## NbSnS4, two-dimensional (2D) nanosheet
DFT (LDA) results
work function: 5.95 eV

## MoTe2 (molybdenum(IV) telluride), two-dimensional (2D) nanosheet, under an in-plane biaxial strain of -1.6%
WC results
work function: 4.47 eV

## HfSiTe (hafnium silicon telluride), two-dimensional (2D) nanosheet
optB88-vdW results
work function: 4.99 eV

## WReSe4, two-dimensional (2D) nanosheet
DFT-PBEsol results
work function: 4.32 eV

## PdTaNbSe6, two-dimensional (2D) nanosheet, under an in-plane biaxial strain of +2.4%
DFT (LDA) results
work function: 5.50 eV

## HfWSe2Te2, two-dimensional (2D) nanosheet
HSE03 results
remark: doubtful: this k-mesh is coarse for a metal
work function: 4.99 eV

## ZrSnSe2Te2, two-dimensional (2D) nanosheet, under an in-plane biaxial strain of -3%
DFT-PBE results
remark: doubtful
work function: 5.31 eV

## WTiSe3Te, two-dimensional (2D) nanosheet
DFT (r2SCAN) results
remark: doubtful
work function: 5.64 eV

## NbSnSe4, two-dimensional (2D) nanosheet, cell parameters taken from VSnSe4
DFT-PBEsol results
work function: 5.16 eV

## ordered Zr0.5Ti1.5Te2P, two-dimensional (2D) nanosheet, under an in-plane biaxial strain of +3%
DFT-PBEsol results
work function: 5.17 eV

## WMoO6, sheet, +1.5% biaxial strain in its plane
DFT-PBE results
remark: doubtful
work function: 7.87 eV

## ZrTaMo2Se8, sheet
DFT (r2SCAN) results
work function: 5.66 eV

## HfTaSe4, two-dimensional (2D) nanosheet, uniaxial strain of -2% in the sheet plane, transverse to the shortest primitive vector
DFT-PBE results
work function: 4.82 eV

## AlGaCdS4, sheet, on the lattice of AlGaMgS4
optB88-vdW results
remark: doubtful
work function: 6.61 eV

## ordered SnS0.5SeTe0.5, two-dimensional (2D) nanosheet
optB86b-vdW results
remark: doubtful
work function: 5.62 eV

## Mn2AsPTe6, sheet
DFT (LDA) results
remark: doubtful
work function: 4.55 eV

## TiSe2 (titanium(IV) selenide), two-dimensional (2D) nanosheet, cell parameters taken from TaSe2
WC results
work function: 5.39 eV

## NbMoSe4, two-dimensional (2D) nanosheet, under an in-plane biaxial strain of +0.75%
DFT-PBE results
work function: 5.50 eV

## IrRuCl6, two-dimensional (2D) nanosheet, +2% uniaxial strain along the shortest lattice vector, other dimensions fixed
DFT-PBEsol results
work function: 5.85 eV

## Mo3Se4Te2, sheet
rev-vdW-DF2 results
remark: doubtful
work function: 4.76 eV

## SnMoSe3S, two-dimensional (2D) nanosheet
hybrid DFT (HSE06) results
remark: doubtful: this k-mesh is coarse for a metal
work function: 5.75 eV

## ordered VSe1.5S0.5, two-dimensional (2D) nanosheet
PW91 results
remark: doubtful
work function: 5.14 eV

## NbWSe4, two-dimensional (2D) nanosheet, under an in-plane biaxial strain of +1.5%
vdW-DF results
work function: 5.54 eV

## HfSnSe4, two-dimensional (2D) nanosheet
DFT-PBE results
work function: 5.89 eV

## WReSSe3, two-dimensional (2D) nanosheet, under an in-plane biaxial strain of +3%
DFT-PBEsol results
remark: doubtful
work function: 4.17 eV

## GeSSe, sheet, -1.2% uniaxial strain in its plane, at right angles to a shortest lattice vector
DFT-PBE results
remark: doubtful
work function: 5.57 eV

## YCBr, two-dimensional (2D) nanosheet
DFT-PBEsol results
work function: 4.63 eV

## VCrI6, two-dimensional (2D) nanosheet
revPBE results
work function: 5.14 eV

## HfNbS4, two-dimensional (2D) nanosheet, under an in-plane biaxial strain of +1%
DFT-PBEsol results
work function: 5.54 eV

## MnFeTe2, two-dimensional (2D) nanosheet, uniaxial strain of +1% in the sheet plane, transverse to the shortest primitive vector
DFT-PBE results
work function: 4.32 eV

## NaTa2S4, sheet
DFT-PBE results
work function: 5.75 eV

## HfSnS2Se2, two-dimensional (2D) nanosheet, under an in-plane biaxial strain of -1.6%
DFT-PBE results
work function: 6.04 eV